rhombohedral TlAg$_2$RhBr$_6$ (#148) | DFT-HSE06 | calculated minimum direct band gap: 2.45 eV | calculated band gap including spin-orbit coupling: 2.18 eV | calculated min. direct gap (incl. SOC): 2.39 eV
Ba2LiTe5U (Cmc21, no. 36) | DFT-HSE06 | calculated minimum direct band gap: 0.44 eV
rhombohedral K$_3$Y$_3$ZrS$_8$ (#166) | DFT-HSE06 | calculated minimum direct band gap: 2.79 eV | calculated band gap including spin-orbit coupling: 2.76 eV
tetragonal Ac$_2$Ti$_2$O$_5$S$_2$ (#139) | DFT-r2SCAN | calculated minimum direct band gap: 1.20 eV | calculated band gap including spin-orbit coupling: 1.02 eV
C10H10N4O4S2 (P21/c) | r2SCAN+rVV10 | calculated minimum direct band gap: 2.65 eV
monoclinic Cs$_2$NpBr$_8$ (#12) | DFT-HSE06 | calculated minimum direct band gap: 2.74 eV
tusionite (MnSn(BO$_3$)$_2$) | DFT-HSE06 | calculated minimum direct band gap: 4.14 eV | calculated band gap including spin-orbit coupling: 4.14 eV
monoclinic C$_7$H$_6$ClN$_5$Zn (#9) | DFT-HSE06 | calculated minimum direct band gap: 4.56 eV | calculated band gap including spin-orbit coupling: 4.55 eV
Br2CeSe2 (P-1, no. 2) | DFT-HSE06 | calculated minimum direct band gap: 1.51 eV | calculated band gap including spin-orbit coupling: 1.39 eV
monoclinic Na$_2$W$_4$O$_{13}$ (#12) | DFT-HSE06 | calculated minimum direct band gap: 3.34 eV | calculated band gap including spin-orbit coupling: 2.54 eV | calculated min. direct gap (incl. SOC): 3.33 eV [experimental value: Na2W4O13 (P-1): band gap = 3.1 eV]
monoclinic CeTaO4 (P21/c) | DFT-HSE06 | calculated minimum direct band gap: 2.75 eV
triclinic BaAu(HF$_2$)F$_4$ (#2) | DFT-r2SCAN | calculated minimum direct band gap: 3.10 eV | calculated band gap including spin-orbit coupling: 2.91 eV
triclinic K$_2$Ni(H$_2$P$_2$O$_7$)$_2$·2H$_2$O (#2) | DFT-HSE06 | calculated minimum direct band gap: 6.29 eV
double perovskite Ca$_2$MgTeO$_6$ | DFT-HSE06 | calculated minimum direct band gap: 5.34 eV | calculated band gap including spin-orbit coupling: 5.19 eV | calculated min. direct gap (incl. SOC): 5.34 eV
rhombohedral MnTi(SO$_4$)$_3$ (#161) | DFT-HSE06 | calculated minimum direct band gap: 2.87 eV
orthorhombic C$_9$H$_8$OS (#19) | r2SCAN+rVV10 | calculated minimum direct band gap: 3.32 eV